DFT results

Q: What does GGA-PBEsol give for a FrZnAs(112̄0) slab in P6̄m2, No. 187 (film 8.5 angstroms in thickness)?
A: The E_vac − E_CBM is 2.4 eV.

Q: What does BEEF-vdW give for a Ga₂AsSb(100) slab in P2₁, No. 4 (film 7.6 angstroms in thickness)?
A: The E_vac − E_CBM is 4.3 eV.

Task: estimate the r²SCAN result for a BeZnTe₂(010) slab in Pna2₁, No. 33 (film 4.1 angstroms in thickness).
Answer: E_vac − E_CBM 2.9 eV

Q: What does HSE06+D3 give for a 2D sheet of AlCl₃ (aluminum trichloride) in R3̄, No. 148 (4-layer-thick film)?
A: The E_vac − E_CBM is 1.9 eV.

Task: estimate the HSE result for a Pb₂SSe(101) slab in P4/nmm, No. 129 (film 12.3 angstroms in thickness).
Answer: E_vac − E_CBM 3.6 eV

Task: estimate the r2SCAN+rVV10 result for a sheet of TaMoReSe6 in Cm (3 layers) (remark: doubtful).
Answer: E_vac − E_CBM 4.3 eV

Task: estimate the GGA-PBEsol result for a Mg₂Zn₃SSe₄(100) slab in Imm2, No. 44 (film 8.0 angstroms in thickness).
Answer: E_vac − E_CBM 3.7 eV

Q: What does HSE give for the (010) surface of Rb2PdO2 in Immm (12.3 Å film)?
A: The E_vac − E_CBM is 1.5 eV.

Q: What does r²SCAN give for a Cs₂Te₃(110) slab in Cmc2₁, No. 36 (film 20.6 angstroms in thickness)?
A: The E_vac − E_CBM is 3.2 eV.

Task: estimate the DFT-LDA result for the S_Te defect in a sheet of Zr₃Se₄Te₂ (16.7% S doping).
Answer: E_vac − E_CBM 5.3 eV

Q: What does GGA-PBEsol give for a Ca₂AlGeAs(010) slab in P2₁/m, No. 11 (film 8.5 angstroms in thickness)?
A: The E_vac − E_CBM is 3.3 eV.

Q: What does DFT-LDA give for a 2D sheet of YClBr₂ in C2/m, No. 12 (3-layer-thick film)?
A: The E_vac − E_CBM is 4.0 eV.

Task: estimate the HSE result for a MgPb₂SSe₂(010) slab in Imm2, No. 44 (film 11.8 angstroms in thickness).
Answer: E_vac − E_CBM 3.1 eV

Q: What does HSEsol give for a Cs₂SnCl₄Br₂(100) slab in I4/mmm, No. 139 (film 15.0 angstroms in thickness)?
A: The E_vac − E_CBM is 4.3 eV.

Q: What does GAM give for a K₂MnHgCl₆(110) slab in P1̄, No. 2 (film 10.8 angstroms in thickness) (remark: not the ground state)?
A: The E_vac − E_CBM is 4.2 eV.

Q: What does r2SCAN+rVV10 give for the (100) surface of K2LiScCl6 in I4/m (6.9 Å film)?
A: The E_vac − E_CBM is 2.3 eV.